{"formula": "BiFeRu2", "sg": "Fm-3m", "xc": "SevenNet-l3i5 (machine-learned potential)", "lowest optical phonon frequency at Γ (imaginary shown as negative) [1/cm]": 74.45}
{"formula": "δ1-molybdenum mononitride", "case": "under biaxial strain of +3% in the (0001) plane, other dimensions fixed", "xc": "PET-OMat-S (machine-learned potential)", "lowest optical phonon frequency at Γ (imaginary shown as negative) [1/cm]": 302.5}
{"formula": "InPt6Sb", "sg": "P4/mmm", "xc": "PET-MAD-S 1.6 (machine-learned potential)", "lowest optical phonon frequency at Γ (imaginary shown as negative) [1/cm]": 61.21}
{"formula": "CuCoTi2", "sg": "P4/mmm", "xc": "SevenNet-0 (machine-learned potential)", "lowest optical phonon frequency at Γ (imaginary shown as negative) [1/cm]": 103.6}